| Compound | Symmetry | System | Functional | Remark | Result |
|---|---|---|---|---|---|
| monoclinic HfZrO₄ (HZO) | Pc | Hᵢ-F_{O} associate, polar orthorhombic phase, Hf and Zr in alternate (001) planes, charge 0, at a 3-fold site of O, C1 symmetry, local vibrational mode: the 3rd highest of 3 | PBEsol at r2SCAN's lattice | - | harmonic wavenumber for a supercell of 96 lattice sites with single-k-point sampling 1020 1/cm |
| OH-terminated amorphous Al₂O₃ (7.2 OH nm⁻²) | - | reaction O-H* + MoO2Cl2 → O-MoO2Cl* + HCl at a full inhibitor layer of phenol (bound by phenol + OH* → C6H5O* + H2O; 3.6 per nm²), 1.11 nm² cell, gas at 10 Pa | transition-state theory on HSE06-D3(BJ)//r2SCAN+rVV10 | not checked against measurements; an unconfirmed saddle; one patch of a glass that a learned potential made; the slab has a lower form; with estimated vibrations | lg(k/s⁻¹) for the reaction starting from the adsorbed state, 400 °C 4.4 |
| clean TiO₂ anatase (101) | - | ordered monolayer of the alcohol C12H26O (R-OH → RO* + H*, R = dodecyl, H* on a surface anion), 3.45 molecules per nm², 2 per cell | r2SCAN+rVV10 on rev-vdW-DF2 geometries | not checked against measurements; protons moved, so the layer isn't quite the equation's product | reaction energy per molecule relative to the uncoated surface and gas-phase molecules (negative = favorable) -1.98 eV |
| C | Fd-3m | Pt on C's site, charge +2, no free-carrier scattering, 1e20 defects/cm³ | PBEsol (partly with r2SCAN force constants) + T-matrix and Boltzmann transport | the same calculation in r2SCAN missed its lab check on dopants that give free carriers; from a small supercell, whose images affect the defect strongly | phononic thermal conductivity k_ph at 200 K 517 W m-1 K-1; phononic thermal conductivity k_ph at 400 K 466 W m-1 K-1; phononic thermal conductivity k_ph at 600 K 416 W m-1 K-1 |
| gaseous RhMe(CO)2⁻ | - | doublet, anion of: dicarbonyl(methyl)rhodium | ωB97X-D3(BJ) | - | ZPVE 1.343 eV |
| a-InZnO (In:Zn = 1:1) | - | O atom (bonded to 2 In and 2 Zn; 3.82 Å from the defect) at interstitial H (charge -1; as H on metal; nearest metals Zn at 1.7 Å, Zn at 1.8 Å, In at 2.8 Å, Zn at 2.9 Å and Zn at 3.1 Å) | r2SCAN meta-GGA | such values missed their lab check; a learned potential made the glass; usually not the lowest form at this charge | ¹⁷O quadrupole coupling constant (C_Q) 2.19 MHz; quadrupolar asymmetry 0.83 |
| a-WO₃ with 4.1 OH/nm² (W native oxide model) | - | trimethoxy(propyl)silane adsorbed, 1.46 nm² cell | HSE06-D3(BJ)//r2SCAN+rVV10 | not checked against measurements; one patch of a glass that a learned potential made | energy change on adsorption of the intact molecule (negative if bound) -1.22 eV |
| splitting of surface-bound BH into boron and hydrogen adatoms on the (110) face of molybdenum precovered with 10.7 fluorine atoms per square nanometer | - | 1.12 nm² cell | harmonic transition-state theory on optB88-vdW//rev-vdW-DF2 | the same calculation in rev-vdW-DF2 missed its lab check on clean surfaces' barriers; the layer rearranges into a higher form than its reference, and a lower one may exist; the layer has a lower arrangement that the search missed; the barrier may be too high, as the path starts above the reactants' lowest state | log10 of the forward rate constant in s⁻¹ at 200 °C 4.8; log10 of the forward rate constant in s⁻¹ at 300 °C 6.2; log10 of the forward rate constant in s⁻¹ at 400 °C 7.1 |
| CH₃-terminated amorphous SiO₂ (4.1 Si-CH₃ nm⁻²) | - | F atom (bonded to Si of the surface) of reacted atomic F (bonded to the surface, from which CH3 came loose), coverage 0.69 per nm² | r2SCAN+rVV10 | one small patch, and a learned potential made the glass; other products may be lower | length of the F-Si bond to the substrate 1.58 Å; height z (z = 0 at the top heavy atom of the adsorbate-free surface) -0.5 Å |
| amorphous Ga-Zn oxide (Ga:Zn = 2:1) | - | Ga atom (with a share of the trapped electrons; neighbours O at 1.86, 1.91, 2.05 and 2.08 Å; nearest metal Zn at 2.35 Å; 1.82 Å from the defect) at an O vacancy (charge 0; the missing O was bonded to 1 Ga and 2 Zn; nearest metals Zn at 1.3 Å, Ga at 1.8 Å, Zn at 2.8 Å, Ga at 3.0 Å and Zn at 3.1 Å) | r2SCAN ΔSCF | not checked against measurements; a learned potential made the glass; includes a lasting rearrangement of the glass | Ga 2p binding energy relative to the average for gallium in the defect-free film -1.35 eV |
| the coincidence interface of Al3Sc(111) with Ti-terminated TiN(111) | - | matched at 1:4 surface cells, rotated by 0°, TiN strained by -3.4% and -3.4% | DFT (PBEsol) | not checked against measurements; an idealized interface; the partner is strained, as a thick film wouldn't be; its electronic or magnetic state is unsure | work of cleaving inside the Al₃Sc, leaving its interfacial layer attached 2.85 J/m2 |
| wurtzite AlN doped with 25% Y on the cation sites | - | stress-free, one quasi-random Al36Y12N48 cell, uniform polarization reversal through the layered hexagonal structure | DFT (PBEsol) | the same calculation in r2SCAN+rVV10 missed its lab check; real films switch at far lower fields | E_c,int from the path's maximum slope, forward direction 22.6 MV/cm; homogeneous-switching coercive field from the path's steepest slope, backward 20.6 MV/cm |
| otherwise H-passivated 4H-SiC(0001) surface with bilayer-high steps | - | reaction SiCl2(g) → SiCl2* (addition to dangling bonds; the Si atom bridges the two sites) at an atom of a step's edge and a top atom bonded to it (bare C and bare Si), 2.62 nm² cell | r2SCAN+rVV10 | - | change in zero-point energy from the separated reactants to the product 0.07 eV |
| a-Si₃N₄ | - | reaction Si-N + H2S → Si-SH + H-N of one molecule with one Si-N bond, lowest found in a search over such bonds | PBE0-D3(BJ) on r2SCAN+rVV10 geometries | barely checked against measurements; a learned potential made the glass; probably about 0.2 eV too low, to judge by coupled cluster on molecules; the molecule may have easier ways to react | energy of the transition state with respect to the separated reactants (free molecule and glass) 2.84 eV |
| O at the coincidence interface of Mo(110) with bcc Ta(110) | - | one solute atom per 0.63 nm², matched at 9:8 surface cells, rotated by 19.5°, Ta strained by 1.1% and 1.1% | r2SCAN meta-GGA | not checked against measurements; an idealized interface, with no sites tried inside the Ta; an atom of the conductor has entered the other material | energy change on moving the solute from an interstitial site in bulk Mo to the most stable segregation site -2.62 eV |
| (31-42)-twin boundary in WC-prototype MoP | - | - | r2SCAN meta-GGA | not checked against measurements | separation work with plain, relaxed crystal surfaces as the final state 2.82 J/m2; work of cohesion of the perfect crystal across the grain-boundary planes 4.72 J/m2 |
| α-gallium nitride | - | Hᵢ-Fe_{Ga} associate, charge 0, spin 2, about Cs symmetry, nucleus: Ga with 4 N at 1.93 to 1.95 Å, 3.24 Å from the atom with the most spin, mean of 2 alike | HSE06 hybrid DFT | the isotropic part lacks core polarization | principal value of A(⁶⁹Ga) closest to zero 11.9 MHz; middle principal value of A(⁶⁹Ga) by magnitude 12.6 MHz; largest-magnitude principal value of the ⁶⁹Ga hyperfine tensor 15.9 MHz |
| otherwise H-passivated (110) surface of Si | - | band of the Si-H stretch of SiH bonded to three Si (2 modes per cell) at the reacting site before the step PH3(g) → PH2* + H* (at two bonded surface atoms (bare Si and bare Si)), 1.3 nm² cell | rev-vdW-DF2 | - | intensity-weighted harmonic frequency ΣI_iω_i/ΣI_i 2066 1/cm |
| amorphous In-Ga-Zn-O (In:Ga:Zn = 3:1:1) | - | O atom (bonded to 3 In and 1 Ga; 3.77 Å from the defect) at interstitial H (charge +1; as a hydroxyl; nearest metals Zn at 2.4 Å, In at 2.6 Å, Ga at 2.7 Å, In at 3.1 Å and In at 3.1 Å) | LAK on r2SCAN geometries | such values missed their lab check; a learned potential made the glass | ¹⁷O quadrupole coupling constant (C_Q) 2.63 MHz |
| amorphous In-Ga-Zn-O (In:Ga:Zn = 3:1:2) | - | O atom (bonded to 3 In and 1 Zn at 2.13 to 2.20 Å), defect-free, quenched sample 7 | r2SCAN with semicore states | such values missed their lab check; a learned potential made the glass; the sign means little, as η is near 1 | ¹⁷O quadrupole coupling constant (C_Q) 1.24 MHz |
| amorphous In-Ga-Zn-O (In:Ga:Zn = 2:1:1) | - | Zn atom (bonded to 5 O at 1.99 to 2.47 Å), defect-free, quenched sample 6 | HSE06 on r2SCAN geometries | such values missed their lab check; a learned potential made the glass | electric quadrupole interaction constant C_Q(⁶⁷Zn) -7.1 MHz |
| Al₃Sc (scandium trialuminide) | - | (112) surface plane, L12 structure, unreconstructed, vicinal to (111), second lowest-energy edge termination in PBEsol at midway chemical potentials, whose least coordinated atom is Al with 7 neighbours, with 0.33 fewer Sc atoms per period than the crystal and its terraces would have | RPBE on rescaled PBEsol geometries | not checked against measurements | workfunction 4.0 eV |
| an interstitial O2 molecule in amorphous InGaZnO4 | - | at a site beside a void where it rests at charge 0 as a triplet O2 molecule, with O bonded to Zn at 2.47 Å, and O bonded to In at 2.52 Å, In at 2.59 Å | DD-PBE0 | a learned potential made the glass; not checked against measurements, and a related check on crystals missed; one site in one model | effective correlation energy U_eff 0.27 eV |
| amorphous In-Ga-Zn-O (In:Ga:Zn = 4:1:1) | - | metal atom (of those within 4 Å) whose 1s level changes most at an O vacancy (charge +2) | r2SCAN ΔSCF | not checked against measurements; a learned potential made the glass; most sites include a lasting rearrangement of the glass | site-to-site variation (1σ) in the In 3d core-level shift across the 13 sites where the atom in question is In 0.40 eV |
| the reaction CHOH* → HCO* + H* on Si-terminated IrSi(011) (axes b < a < c) | - | - | RPBE//rev-vdW-DF2 | not checked against measurements | reaction energy with each species adsorbed separately -0.66 eV |
| dissociation of adsorbed AlHF₂ into adsorbed AlHF and F on Ir(111) | - | - | rev-vdW-DF2 | this method missed its lab check; the barrier may be too low, as DFT didn't follow the whole path; the barrier may be far too high, as the path may not begin at the reactant's lowest pose | E_TS − E(gas-phase reactant) -0.06 eV |
| amorphous In-Ga-Zn-O (In:Ga:Zn = 5:1:3) | - | Ga atom (neighbours O at 1.82, 1.83 and 1.86 Å; nearest metal Zn at 2.84 Å; 1.65 Å from the defect) with the most spin in its sphere at an O vacancy (charge +1; the missing O was bonded to 1 In, 1 Ga and 1 Zn; nearest metals Ga at 1.6 Å, Zn at 1.7 Å, In at 2.3 Å, Zn at 3.4 Å and In at 3.5 Å) | HSE06 on r2SCAN geometries | a learned potential made the glass; it may ionize in a larger cell; this form is never the stable one in HSE06 | l = 0 component of the spin population in the atom's PAW augmentation sphere 0.065 electrons; p-orbital spin population in the atom's PAW sphere 0.094 electrons; on-site d spin population (PAW sphere) 0.015 electrons |
| Co(CH3NC(CH3)NCH2)(Me-amd) adsorbed on Co/Si-terminated CoSi(100) | - | Me-amd: N,N'-dimethylacetamidinate | rev-vdW-DF2 | some starts fell apart, so it may be short-lived | d_Co–H of the adsorbed species 1.73 Å; d_C–H of the adsorbed species 1.17 Å; max. C-N bond length (adsorbate) 1.48 Å; C-C bond length of the adsorbed species 1.51 Å; d_Co–N of the adsorbed species 1.97 Å |
| amorphous HfOF₂ | - | reaction HfBr* + 3 F* → Hf vacancy + HfF3Br(g) at a top Hf atom (originally bonded to 6 F), 1.39 nm² cell | rev-vdW-DF2//r2SCAN+rVV10 | not checked against measurements; one site of one small amorphous model | desorption energy of the etching product 2.18 eV |
| Al(CH₃)₂ClF(ads) → Al(CH₃)ClF(ads) + CH₃(ads) on mixed-terminated (Al/Ir) IrAl(110) | - | - | harmonic transition-state theory on rev-vdW-DF2 | this method missed its lab check on barriers; the saddle has no imaginary mode on a rigid slab; the barrier may be too low, as DFT didn't follow the whole path | log10 of the forward rate constant in s⁻¹ at 200 °C 12.8; log10 of the forward rate constant in s⁻¹ at 300 °C 12.8; log10 of the forward rate constant in s⁻¹ at 400 °C 12.7; log10 of the site-normalized backward rate constant in s⁻¹ at unit coverages, 300 °C 5.6 |
| tetragonal (P42/nmc) HfO2 with La on 12.5% of the cation sites and compensating vacancies on 3.12% of the O sites, with the dopants clustered on neighbouring sites | - | stress-free, Hf28La4O62 cell | r2SCAN+rVV10 | the tetragonal cell is distorted, and is tetragonal only on average | mass density ρ 9.848 g cm⁻³; effective frequency of the polar phonons 256 1/cm |
| dissociation of gaseous Mg(NCO)₂⁻ into Mg(NCO)⁻ and NCO | - | - | ωB97M-V//ωB97X-D3(BJ) | not checked against measurements | dissociation energy D_0 4.23 eV |